First-principles data

Task: estimate the HSE06 result for Cs2SnBr3I3 [#42] (+2.25% biaxial strain parallel to (001)).
Answer: computed smallest direct gap 1.429 eV
Experimentally, unstrained Cs2SnBr3I3 (cubic, Fm-3m) has a band gap of 1.43 eV.

Q: What does HSE06@PBE give for HfSn2SiO8 [Cmm2] (-2.25% uniaxial strain along [010])?
A: The computed smallest direct gap is 3.861 eV.